Computed values

r²SCAN predicts that monoclinic MnRh₃As₄ (Pm) has a Rh–As nearest-neighbor distance of 2.43 Å and a Mn–As nearest-neighbor distance of 2.45 Å.

r²SCAN predicts that CaCuIrO5 (P1) has a net spin magnetic moment including spin–orbit interaction of 0.84 μB per formula unit.

r²SCAN predicts that orthorhombic RhPd₂ (Immm) has an interband imaginary permittivity ε″ at 3 eV of 12 and an interband imaginary permittivity ε″ at 5 eV of 4.7.

r²SCAN gives LiAgNp2O2Te2 (P-4m2) a total magnetic moment per atom of 0.00 μ_B/atom.

r²SCAN+U predicts that trigonal BiCoTeO₆ (P3̄1c) has a ΔE_hull of 0.0 meV per atom, a calculated density of 7.31 g/cc and a formation enthalpy with spin-orbit coupling of -1.245 eV atom⁻¹.

r²SCAN gives hexagonal HfFe₆Ge₆ (P6/mmm) a DOS at the Fermi level (SOC included) of 0.23 per eV per atom.

r²SCAN predicts that ScTi3Co4 (P4/mmm) has a perceptual lightness L* of 76, an a* value of 1, a CIELAB b* of -5 and a metric chroma C*_ab of 5.

r²SCAN+rVV10 predicts that trigonal Cs₂GdYTe₄ (P3̄m1) has a heat of formation of -1.66 eV atom⁻¹.

r²SCAN+rVV10 shifted to the HSE06 gap predicts that monoclinic NiZrSnS₃ (P2₁/m) has a real part of the refractive index at 589 nm with the electric field 14° off the a axis of 3.67, a b-axis refractive index at 589 nm of 4.35 and a principal refractive index at 589 nm (axis inclined 31° to c) of 5.21.

r²SCAN gives monoclinic LaCuAl (C2/m) an avg. Bader charge (La) of 1.23 e, an avg. Bader charge (Cu) of -1.40 e and an avg. Bader charge (Al) of 0.16 e.

r²SCAN predicts that orthorhombic Ba₃Au₄In₄ (Immm) has a heat of formation of -0.69 eV atom⁻¹.

r²SCAN gives cubic NiAlP (F4̄3m) an incompressibility of 149 GPa.